Simulation summary

| crystal | symmetry | case | functional | remark | mean outward displacement of first-shell atoms from the defect site [angstrom] | largest atomic shift in the host crystal [angstrom] |
|---|---|---|---|---|---|---|
| Al$_{3}$Ga$_{2}$BN$_{6}$ | R3, #146 | V$_\text{B}^{×}$, periodic cell with 48 atoms | HSE | - | 0.348 | 0.390 |
| Pt$_{4}$SrB | P6/mmm, #191 | V$_\text{Pt}^{×}$ (6-fold site), periodic cell with 36 atoms | r²SCAN | - | -0.003 | 0.109 |
| SrGeN2 | I-42d | neutral Ge-on-Sr antisite, 32-atom cell | r²SCAN | - | -0.069 | 0.101 |
| Sn$_{2}$Ag$_{6}$Sr | P4/mmm, #123 | V$_\text{Sr}^{×}$, periodic cell with 36 atoms | r²SCAN | - | -0.019 | 0.060 |
| Ir7Si | Fm-3m | neutral Ir vacancy (next to 10 Ir and 2 Si), 32-atom cell | r²SCAN | - | -0.035 | 0.126 |
| MoTa$_{3}$ | Fm-3m, #225 | Ta$_\text{Mo}^{×}$, periodic cell with 32 atoms | r²SCAN | - | 0.040 | 0.040 |
| wurtzstannite MnCu$_{2}$GeSe$_{4}$ | - | V$_\text{Ge}^{×}$, periodic cell with 32 atoms | r²SCAN | - | -0.028 | 0.142 |
| TiW2NbSe8 | P-6m2 | neutral Ti-on-W antisite, 36-atom cell | r²SCAN+rVV10 | - | 0.017 | 0.029 |
| Hf3N2O3 | Cmc21 | neutral N vacancy (3-fold site), 32-atom cell | HSE | - | -0.011 | 0.103 |
| Fe$_{2}$Ba$_{3}$O$_{5}$Te | P4/mmm, #123 | V$_\text{Fe}^{×}$, periodic cell with 33 atoms | r²SCAN | not the ground state | 0.287 | 0.344 |
| ordered Zr$_{0.5}$Ti$_{0.5}$Te$_{2}$ | P2/m, #10 | V$_\text{Te}^{×}$ (next to 2 Ti and 1 Zr), periodic cell with 24 atoms | r²SCAN+D3(BJ) | - | 0.360 | 0.383 |
| Pt$_{2}$TiSSe$_{5}$ | P3m1, #156 | V$_\text{Pt}^{×}$ (next to 6 Se), periodic cell with 36 atoms | r²SCAN+D3(BJ) | - | -0.149 | 0.705 |
| LaY2Al9 | C2/m | neutral Y-on-Al antisite (site 1 of 3), 36-atom cell | r²SCAN | - | 0.102 | 0.108 |
| ordered In$_{0.875}$Ga$_{0.125}$Sb | Pmm2, #25 | V$_\text{Sb}^{×}$ (site 2 of 6), periodic cell with 32 atoms | r²SCAN | - | -0.361 | 0.398 |
| CsGeO6I | P312 | neutral O vacancy, 27-atom cell | HSE | - | 0.109 | 0.434 |
| ZnCa$_{2}$SrN | P4/mmm, #123 | V$_\text{Zn}^{×}$, periodic cell with 30 atoms | r²SCAN | - | 0.060 | 0.214 |